Calculated properties

AlGa2In3N6 (Cm, no. 8), substitutional germanium on the gallium site (site 1 of 2), on 1 of 6 sublattice sites; BLYP+D3; calculated widest gap near the Fermi level 0.769 eV; calculated gap between filled and empty levels 0.000 eV
NiAl (nickel monoaluminide) (P213, no. 198); DFT (PBE); calculated band gap 0.00 eV; vs measured: NiAl (CsCl structure, Pm-3m): band gap 0 eV (metallic, no gap)